PBE+D3 run on tetragonal GaInCdSe₄ (I-4) (remark: doubtful: it includes the strain energy of another functional's geometry) finished: mixing energy relative to CdIn₂Se₄ and CdGa₂Se₄ in the I-4 structure = -3.902 meV atom⁻¹